Computed values

Within MACE-MPA-0 (machine-learned potential), the (001) surface of monoclinic W3Ge2Si4 (C2/m, #12) (t_film = 18.0 Å) is found to have a surface energy σ of 2.53 J/m2.
Within MACE-MPA-0 (machine-learned potential), the (11-20) surface of trigonal MgCdZnO3 (P3m1, #156) (t_film = 8.4 Å) is found to have a surface energy σ of 0.83 J/m2.